{"formula": "TiN(100) clean surface", "case": "reaction TaCl5 → TaCl4* + Cl* (dissociative adsorption), 1.16 nm² surface cell", "xc": "r2SCAN+rVV10", "Bader atomic charge Q(Ti) of the reacting atom in the transition-state structure [e]": 1.85, "Bader atomic charge Q(Ta) of the reacting atom in the transition-state structure [e]": 1.94, "Bader atomic charge Q(Cl) of the reacting atom in the transition-state structure [e]": -0.69}